freestanding HfO₂ membrane with (011) faces and 7 cation layers, derived from the antipolar orthorhombic Pbca polymorph, 10.0 x 5.2 x 5.0 Å reference cell for hkl, uncovered surfaces / r2SCAN+rVV10 (remark: not checked against measurements) / cation Bader charge averaged over cation layer 1 on both sides (layer 1 = outermost) 2.57 e / cation Bader charge averaged over cation layer 2 on both sides (layer 1 = outermost) 2.64 e / cation Bader charge averaged over cation layer 3 on both sides (layer 1 = outermost) 2.66 e / cation Bader charge averaged over cation layer 4 on both sides (layer 1 = outermost) 2.66 e
freestanding ZrO₂ membrane with (001) faces and 6 cation layers, derived from the polar oIII polymorph (Pca2_1), c as the polar axis, uptake of 1 H₂O per surface plus transfer of 1 H⁺ from the positive to the negative surface, cell area 27 Å² / r2SCAN+rVV10 (remark: not checked against measurements) / mean cation q_Bader (cation layer 1 from the +P face) 2.64 e / mean cation q_Bader (cation layer 2 from the +P face) 2.68 e / mean cation q_Bader (cation layer 3 from the +P face) 2.68 e / mean cation q_Bader (cation layer 4 from the +P face) 2.68 e / mean cation q_Bader (cation layer 5 from the +P face) 2.68 e / mean cation q_Bader (cation layer 6 from the +P face) 2.68 e